Simulation summary

Calculations on CaGe4O9 [C2] with PBEsol yield a volume of 12.1 Å³/atom.
Calculations on Ga substituting for Pb in PbRu2ZrO6 [R3] (1 in 4) with r2SCAN yield a lattice constant a of 5.434 Å, a lattice constant c of 13.98 Å, a mean distance from the doped site to its 3 nearest neighbours of 1.960 Å and a change in volume per atom of -2.485 %.
With MACE-MPA-0 (machine-learned potential), we obtain for a neutral As-on-P antisite defect (As_P) (site 3 of 4) in AsGa6P4Sb [P3m1] (36-atom supercell, elemental reference states) a formation energy of 0.10 eV.
With PBEsol, we obtain for a (010)-oriented surface of Ag3F7Mn [Cm] (film thickness 3.5 Å) a net magnetic moment of 0.27 μB/atom.
Calculations on a neutral Ga vacancy (V_Ga) (site 3 of 3) in As4Ga3In3Sb2 [Pm] (24-atom supercell, elemental reference states) with HSE06 (remark: doubtful: it includes the strain energy of another functional's geometry) yield a formation energy of 2.37 eV.
With HSE12s, we obtain for Cl substituting for N (site 2 of 3) in Ti8N4O [P-4m2] (1 in 8) a density of states within about 0.4 eV of the Fermi level of 0.454 states/eV per atom.
With PBEsol, we obtain for C substituting for N (C_N) (next to 2 Nb and 3 Ta) in N2NbTa [P321] (1 of 18 replaced) a substitution energy of 1.63 eV.
With HSE06, we obtain for Sn substituting for Si in hexagonal WSi2 [P6222] (1 in 18) a calculated widest gap near the Fermi level of 0.326 eV and a calculated gap between filled and empty levels of 0.326 eV. Experiment gives WSi2 (hexagonal, P6222) a band gap of 0.4 eV (film, from temperature dependence of resistivity, resistivity versus temperature).
Calculations on C3Si4Sn3 [Cm] with PBEsol yield a formation energy of 0.34 eV/atom.
With r2SCAN, we obtain for a (100)-oriented surface of EuSn2Zn2 [P4/nmm] (film thickness 6.8 Å) a spin polarisation near the Fermi level of 50.99 % and a largest spin moment on one atom of 6.975 μB.
With vdW-DF, we obtain for a (001)-oriented surface of gallium monoxide [P41212] (film thickness 9.0 Å) (remark: doubtful: it includes the strain energy of another functional's geometry) a surface energy of 1.46 J/m2.
Calculations on Ti substituting for Mg (Ti_Mg) in magnesium aluminate spinel [Fd-3m] (1 of 8 replaced) with PBEsol yield a net spin moment of the cell of 1.926 μB and a largest spin moment on one atom of 1.323 μB.
Calculations on Ga substituting for B in Ca2IrB [R3m] (1 in 13) with r2SCAN yield a lattice constant a of 3.708 Å, a lattice constant c of 23.26 Å, a mean distance from the doped site to its 3 nearest neighbours of 2.514 Å and a change in volume per atom of 2.114 %.
With r2SCAN+rVV10, we obtain for a (11-20)-oriented surface of CScSeY [R3m] (film thickness 3.6 Å) a calculated band gap of 1.54 eV.
Calculations on a neutral Ir-on-Mg antisite defect (Ir_Mg) in IrMgZn [C2/m] (36-atom simulation cell) with r2SCAN yield a density of states within about 0.4 eV of the Fermi level of 0.524 states/eV per atom.
With r2SCAN, we obtain for a (11-20)-oriented surface of HgInPSe [R3m] (film thickness 8.4 Å) an electron affinity of 4.29 eV.
Calculations on a (10-10)-oriented surface of Ba2S3Sr [P-3m1] (film thickness 7.6 Å) with r2SCAN yield an electron affinity of 2.33 eV.
With PBEsol, we obtain for ThCr2Si2-type Fe2HoSi2 a spin polarisation near the Fermi level of -62.71 % and a largest spin moment on one atom of 3.721 μB.
With r2SCAN, we obtain for a neutral Ru-on-Ta antisite in Ta2CrRu [Fm-3m] (32-atom cell) a mean outward shift of the defect site's first shell of neighbours of 0.011 Å and a largest shift of a host atom of 0.057 Å.
Calculations on a sheet of TiSnS3Se [Pm] (1 layer) with HSE06+D3 yield a calculated smallest direct gap of 1.239 eV.
With r2SCAN, we obtain for the (010) surface of Ti2Cu3Al [Cmmm] (6.3 Å film) a work function of 3.97 eV.
Calculations on AgAu2Mn [I-4m2] with PBEsol yield an elastic constant C12 of 137.5 GPa, an elastic constant C13 of 127.2 GPa, an elastic constant C33 of 177.4 GPa, an elastic constant C44 of 58.91 GPa, a largest spin moment on one atom of 4.077 μB and a Poisson's ratio (Hill average) of 0.376.
With r2SCAN, we obtain for GaTeY2 [Cmcm] a formation energy of -1.21 eV/atom.
Calculations on Be2MgS5Zn2 [R3m] with SCAN+rVV10 yield a hole mass (harmonic mean over directions) of 0.561 m_e.
Calculations on a neutral S vacancy (V_S) (next to 2 Co, 1 Cu and 1 Ni) in CoCuNiS4 [Imma] (28-atom supercell, elemental reference states) with r2SCAN yield a formation energy of 1.94 eV.
With HLE16, we obtain for a (010)-oriented surface of FKSe2Zr [P21/m] (film thickness 3.8 Å) an electron affinity of 4.95 eV.
With HSE06, we obtain for a (100)-oriented surface of Ag2BaSe2SiTe2 [C2] (film thickness 3.7 Å) a calculated smallest direct gap of 2.644 eV.
Calculations on the (010) surface of Ni5Si [Pmmn] (10.9 Å film) with WC yield a net magnetic moment of 0.20 μB/atom.
With PBEsol, we obtain for a neutral Ti vacancy (V_Ti) (site 3 of 5) in Ge5NiPt4Ti5 [Cm] (45-atom simulation cell) a calculated widest gap near the Fermi level of 0.332 eV and a calculated gap between filled and empty levels of 0.000 eV.
Calculations on a neutral Ni-on-Ge antisite defect (Ni_Ge) in Ge2Ni5 [Cccm] (28-atom simulation cell) with PBEsol yield a density of states within about 0.4 eV of the Fermi level of 0.934 states/eV per atom.
Calculations on a slab model of the (001) surface of Cu2NiTi (film thickness ca. 10 Å, Miller indices {001} in the underlying tetragonal lattice, Al substitution at the outermost Cu positions) with r2SCAN yield a work function of 3.30 eV.
Calculations on Al substituting for Ni (Al_Ni) in Ni4P4Ta5 [P-1] (1 of 8 replaced) with PBEsol yield a density of states within about 0.4 eV of the Fermi level of 0.367 states/eV per atom.